Simulation summary

Compound; Symmetry; System; Functional; Remark; Zero phonon line (electron capture at charge 0) [eV]; Relaxation energy (electron capture at charge 0) [eV]; Mean phonon energy (electron capture at charge 0) [meV]; Lower bound on the Huang Rhys factor (electron capture at charge 0); Classical barrier to nonradiative capture (electron capture at charge 0) [eV]; Emission peak if radiative (electron capture at charge 0) [eV]
GeK₂Se₃; P1̄; potassium-site vacancy (V_K), crystallographic site 2i, (x, y, z) = (0.1, 0.2, 0.12); r²SCAN+rVV10 with HSE06 band edges; further charges may be stable; 1.78; 0.95; 18; 53.7; 0.18; 0.83